Simulation summary

- the gas-phase reaction MoOF4 + Si(CH3)(OSiH3)3 → Mo(OSi(OSiH3)3)(CH3)F4, second reactant: a molecular model of a methyl; surface modeled: a low-k organosilicate: PBE0-D3(BJ)//ωB97X-D3(BJ) (remark: not checked against measurements) activation enthalpy at 298 K (from separated reactants, singlet path) 201.4 kJ/mol
- the gas-phase reaction Ti(iPr)(OMe)3 → TiH(OMe)3 + propene: ωB97M-V//PBE0-D3(BJ) (remark: not checked against measurements) activation enthalpy at 298 K (one step) 147.4 kJ/mol, Gibbs energy of activation at 298 K and 1 bar (one step) 153 kJ/mol, Gibbs energy of activation at 500 K and 1 bar (one step) 155 kJ/mol, Gibbs energy of activation at 700 K and 1 bar (one step) 156 kJ/mol
- the gas-phase reaction SbI3 + HF → SbFI2 + HI: r2SCAN-D4//PBE0-D3(BJ) (remark: not checked against measurements; the barrier from the reactants' complex may be much higher) activation enthalpy at 298 K (one step, from separated reactants) 49.1 kJ/mol
- CuCl + N₂O → CuOCl + N₂ (O transfer, gas phase): r2SCAN-D4//ωB97X-D3(BJ) (remark: the same calculation in ωB97M-V missed its lab check on activation energies; spin-contaminated) activation enthalpy at 298 K (from separated reactants, singlet path) 39.3 kJ/mol
- gas-phase oxidative addition Ru(C2H5)Cp(CO) + Si2H6 → Ru(C2H5)(SiH3)2Cp(CO): PW6B95-D3(BJ)//ωB97X-D3(BJ) (remark: the same calculation in ωB97M-V missed its lab check on activation energies) activation enthalpy at 298 K (from separated reactants, singlet path) 38.9 kJ/mol
- the gas-phase reaction SnH3(NHMe) → SnH4 + HN=CH2: CCSD(T)//PBE0-D3(BJ) (remark: not checked against measurements) activation enthalpy at 298 K (one step) 274.5 kJ/mol
- the gas-phase ligand exchange Ga(CH3)3 + BCl3 → Ga(CH3)2Cl + BCl2CH3: r2SCAN-D4//ωB97X-D3(BJ) (remark: not checked against measurements) activation enthalpy at 298 K (from separated reactants, singlet path) 14.4 kJ/mol
- gas-phase reaction GaCp3 + H2O → GaCp2(OH) + CpH: CCSD(T)//PBE0-D3(BJ) (remark: not checked against measurements; the barrier from the reactants' complex may be much higher) activation enthalpy at 298 K (one step, from separated reactants) 14.0 kJ/mol
- gas-phase reaction TiCl3(OMe) → TiHCl3 + HCHO: CCSD(T)//PBE0-D3(BJ) (remark: not checked against measurements; the saddle lies below the separated products) activation enthalpy at 298 K (one step) 262.5 kJ/mol
- H + YCl₃ → HCl + YCl₂ (abstraction, gas phase): PBE0-D3(BJ)//ωB97X-D3(BJ) (remark: the same calculation in ωB97M-V missed its lab check on activation energies; the saddle lies below the separated products) activation enthalpy at 298 K (from separated reactants, doublet path) 51.3 kJ/mol
- gas-phase abstraction Ti(N(CH3)2)4 + CH3 → Ti(CH3NCH2)(N(CH3)2)3 + CH4: r2SCAN-D4//ωB97X-D3(BJ) (remark: the same calculation in ωB97M-V missed its lab check on activation energies) activation enthalpy at 298 K (from separated reactants, doublet path) 13.6 kJ/mol
- gas-phase oxidative addition Ru(tmm)(CO)2 + SiH2Cl2 → Ru(SiH2Cl)(tmm)Cl(CO)2, tmm: trimethylenemethane: PW6B95-D3(BJ)//ωB97X-D3(BJ) (remark: the same calculation in ωB97M-V missed its lab check on activation energies) activation enthalpy at 298 K (from separated reactants, singlet path) -17.2 kJ/mol
- gas-phase silylation reaction ScCl₃ + SiH₄ → Sc(SiH₃)Cl₂ + HCl: r2SCAN-D4//ωB97X-D3(BJ) (remark: not checked against measurements; the saddle lies below the separated products) activation enthalpy at 298 K (from separated reactants, singlet path) 144.3 kJ/mol
- gas-phase reaction Zn(C2H5)I → ZnHI + C2H4: ωB97M(2)//PBE0-D3(BJ) (remark: the same calculation in ωB97M-V missed its lab check on main-group barriers) activation enthalpy at 298 K (one step) 208.3 kJ/mol
- gas-phase reaction SiCl3CH2CHCH2 → CH2CHCH2Cl + SiCl2: rev-vdW-DF2//PBE0-D3(BJ) (remark: the same calculation in ωB97M-V missed its lab check on main-group barriers; the saddle lies below the separated products) activation enthalpy at 298 K (one step) 276.2 kJ/mol
- gas-phase reaction MoCl5 + Si(OH)(CH3)(OSiH3)2 → Mo(OSi(CH3)(OSiH3)2)Cl4 + HCl, second reactant: a molecular model of a silanol beside a methyl; surface modeled: a low-k organosilicate: r2SCAN-D4//ωB97X-D3(BJ) (remark: not checked against measurements) activation enthalpy at 298 K (from separated reactants, doublet path) -17.7 kJ/mol
- gas-phase reaction IrCl3 + H2 → IrHCl2 + HCl: CCSD(T)//ωB97M-V (remark: not checked against measurements; the program warned about an electronic state; oxidative addition wasn't searched) activation enthalpy at 298 K (one step, from separated reactants) 16.9 kJ/mol
- the gas-phase reaction HfCl3(NHiPr) → HfHCl3 + HN=CMe2: ωB97M(2)//PBE0-D3(BJ) (remark: not checked against measurements; the saddle lies below the separated products) activation enthalpy at 298 K (one step) 153.2 kJ/mol
- gas-phase reaction Ga(acac)3 + HF → GaF(acac)2 + Hacac, acac: acetylacetonato: ωB97M(2)//PBE0-D3(BJ) (remark: not checked against measurements; the barrier from the reactants' complex may be much higher) activation enthalpy at 298 K (one step, from separated reactants) 63.6 kJ/mol
- gas-phase reaction Zr(iPr)4 → ZrH(iPr)3 + propene: r2SCAN-D4//ωB97M-V (remark: not checked against measurements; the saddle lies below the separated products) activation enthalpy at 298 K (one step) 96.9 kJ/mol
- the gas-phase reaction EtCpH → cyclo[C(CHCH3)CHCHCHCH] + H2, EtCpH: 1-ethylcyclopentadiene: r2SCAN-D4//PBE0-D3(BJ) (remark: the same calculation in ωB97M-V missed its lab check on main-group barriers) activation enthalpy at 298 K (one step) 363.0 kJ/mol
- the gas-phase reaction SiMe3(NHSiMe3) + NH3 → SiMe3(NH2) + SiMe3(NH2): ωB97M-V//PBE0-D3(BJ) (remark: not checked against measurements; the barrier from the reactants' complex may be much higher) activation enthalpy at 298 K (one step, from separated reactants) 164.0 kJ/mol, Gibbs energy of activation at 298 K and 1 bar (one step, from separated reactants) 213 kJ/mol, Gibbs energy of activation at 500 K and 1 bar (one step, from separated reactants) 246 kJ/mol, Gibbs energy of activation at 700 K and 1 bar (one step, from separated reactants) 280 kJ/mol
- the gas-phase reaction SnBr4 + NH3 → SnBr3(NH2) + HBr: r2SCAN-D4//PBE0-D3(BJ) (remark: not checked against measurements; the saddle lies below the separated products; the barrier from the reactants' complex may be much higher) activation enthalpy at 298 K (one step, from separated reactants) 58.9 kJ/mol
- gas-phase reaction SiMe2Cl2 + H2O → SiMe2Cl(OH) + HCl: CCSD(T)//PBE0-D3(BJ) (remark: not checked against measurements; the barrier from the reactants' complex may be much higher) activation enthalpy at 298 K (one step, from separated reactants) 71.6 kJ/mol
- gas-phase silylation Cu(Me-amd) + SiH4 → Cu(SiH3) + HMe-amd, HMe-amd: N,N'-dimethylacetamidine, Me-amd: N,N'-dimethylacetamidinate: r2SCAN-D4//ωB97X-D3(BJ) (remark: not checked against measurements; the saddle lies below the separated products) activation enthalpy at 298 K (from separated reactants, singlet path) -54.0 kJ/mol
- gas-phase reaction TiF4 + H2S → TiF3(SH) + HF: CCSD(T)//PBE0-D3(BJ) (remark: not checked against measurements; the barrier from the reactants' complex may be much higher) activation enthalpy at 298 K (one step, from separated reactants) 82.1 kJ/mol
- gas-phase reaction HfCpCl3 + SiH(NH2)3 → HfHCpCl2 + SiCl(NH2)3, second reactant: a molecular model of a hydride on nitride; surface modeled: silicon nitride: PW6B95-D3(BJ)//ωB97X-D3(BJ) (remark: not checked against measurements; the saddle lies below the separated products; another of the model's groups binds in the highest saddle, which may lie too low) activation enthalpy at 298 K (from separated reactants, singlet path) 1.8 kJ/mol
- the gas-phase reaction Mo(OiPr)5 → MoH(OiPr)4 + Me2CO: ωB97M-V//PBE0-D3(BJ) (remark: not checked against measurements; the saddle lies below the separated products) activation enthalpy at 298 K (one step) 145.7 kJ/mol, Gibbs energy of activation at 298 K and 1 bar (one step) 149 kJ/mol, Gibbs energy of activation at 500 K and 1 bar (one step) 150 kJ/mol, Gibbs energy of activation at 700 K and 1 bar (one step) 151 kJ/mol
- gas-phase reaction Hf(CH3)2Cp2 + SiCl(OSiH3)3 → Hf(CH3)Cp2Cl + Si(CH3)(OSiH3)3, second reactant: a molecular model of a chloride; surface modeled: silica: PBE0-D3(BJ)//ωB97X-D3(BJ) (remark: not checked against measurements; part of the path wasn't followed, so the barrier may be higher) activation enthalpy at 298 K (from separated reactants, singlet path) 96.8 kJ/mol
- gas-phase protolysis CoCp(CO)2 + HCOOH → Co(HCOO)(CO)2 + CpH: PBE0-D3(BJ)//ωB97X-D3(BJ) (remark: the same calculation in ωB97M-V missed its lab check on activation energies) activation enthalpy at 298 K (from separated reactants, singlet path) 144.9 kJ/mol
- gas-phase reaction SiI3OCH(CH2N(CH3)2)(CH3) → CH3N(CH3)CH2CHCH2 + SiI3OH: r2SCAN+rVV10//PBE0-D3(BJ) (remark: the same calculation in ωB97M-V missed its lab check on main-group barriers) activation enthalpy at 298 K (one step) 196.2 kJ/mol
- gas-phase reaction Si(CH3)3(NHSi(CH3)3) + SiH(OSiH3)3 → Si(CH3)3(Si(OSiH3)3) + Si(CH3)3(NH2), second reactant: a molecular model of a hydride; surface modeled: silica: r2SCAN-D4//ωB97X-D3(BJ) (remark: not checked against measurements) activation enthalpy at 298 K (from separated reactants, singlet path) 215.4 kJ/mol